Fe on Ga's site with added H near the interface of Al2O3 on GaN(0001), 3.4 Å from the Al₂O₃/Ga-face GaN(0001) interface (interface 1), on the GaN side; DFT (r2SCAN) (remark: one site in one model; the passivant doesn't stay bonded at the defect; its depth differs with its charge; not checked against measurements); thermodynamic charge transition level ε(+1/0) referenced to the GaN valence band maximum 0.99 eV
complex of one nitrogen vacancy and 2 hydrogen atoms near the interface of Si₃N₄ on the polar surfaces of GaN, 6.0 Å from the Si₃N₄/N-face GaN(0001̄) interface (interface 2), on the GaN side; TASK (remark: one site in one model; a metastable level in HSE06; its depth differs with its charge; the same calculation in HSE06 missed its lab check); thermodynamic charge transition level ε(+3/+2) referenced to the GaN valence band maximum 1.93 eV; thermodynamic charge transition level ε(+2/+1) referenced to the GaN valence band maximum 0.68 eV
interstitial O near the interface of SiO2 on GaN(1-100), 0.7 Å into the amorphous SiO2 from interface 1, bonded to 2 Ga + 1 Si at charge +2, bonded to 1 Ga + 1 Si at charge -2; hybrid DFT (HSE06) (remark: one site in one model; a metastable level; this method missed its lab check); thermodynamic charge transition level ε(0/-1) referenced to the GaN valence band maximum 3.11 eV; conduction band minimum of GaN minus the (0/-1) charge transition level 0.10 eV; (0/-1) charge transition level above the VBM of amorphous SiO₂ 4.02 eV; (0/-1) charge transition level below the CBM of amorphous SiO₂ 3.45 eV; thermodynamic charge transition level ε(-1/-2) referenced to the GaN valence band maximum 3.06 eV; conduction band minimum of GaN minus the (-1/-2) charge transition level 0.15 eV
a Ga dangling bond (backed by three N) with added SH near the interface of Al2SiO5 on GaN(0001), 0.8 Å into the GaN from interface 1, the Ga face, (0001), of GaN against Al2SiO5; hybrid DFT (HSE06) (remark: one site in one model; a lower structure may be missing; the passivant also bonds to other atoms; a nearby site is lower; a lower state of another sort isn't counted; includes a wider rearrangement of the stack; its depth differs with its charge; this method missed its lab check); thermodynamic charge transition level ε(+2/0) referenced to the GaN valence band maximum 1.87 eV
interstitial H atom near the interface of HfO₂ with GaN(0001), Ga-face (0001) GaN/amorphous HfO₂ interface 1, 1.3 Å on the a-HfO₂ side, bonded to 1 O in charge state +1, to 2 Hf in charge state -1; hybrid DFT (HSE06) (remark: one site in one model; a metastable level; includes a wider rearrangement of the stack; the H stays a proton, with its electrons on the stack's own atoms; not converged with the cell's size; this method missed its lab check); thermodynamic charge transition level ε(0/-1) referenced to the GaN valence band maximum 1.94 eV; conduction band minimum of GaN minus the (0/-1) charge transition level 1.27 eV; (0/-1) charge transition level above the VBM of amorphous HfO₂ 2.92 eV; (0/-1) charge transition level below the CBM of amorphous HfO₂ 2.63 eV
Ga-site vacancy with H added, near the interface of pseudomorphic Al₀.₂₅Ga₀.₇₅N on GaN(0001), 4.2 Å into the Al0.25Ga0.75N from interface 1, the Ga face, (0001), of GaN against Al0.25Ga0.75N; hybrid DFT (HSE06) (remark: one site in one model; a broken-symmetry spin state; this method missed its lab check); thermodynamic charge transition level ε(+1/0) referenced to the GaN valence band maximum 0.67 eV
Ga vacancy near the pseudomorphic Al₀.₅Ga₀.₅N/GaN(0001) interface, 3.5 Å from interface 2 into the Al₀.₅Ga₀.₅N facing the N-polar (0001̄) face of GaN, bonded to 4 N; DFT (r2SCAN) (remark: one site in one model; one charge is only metastable; the defect moves or rebonds away from this site; the same calculation in HSE06 missed its lab check); thermodynamic charge transition level ε(+4/+3) referenced to the GaN valence band maximum -0.64 eV; thermodynamic charge transition level ε(+3/0) referenced to the GaN valence band maximum -0.23 eV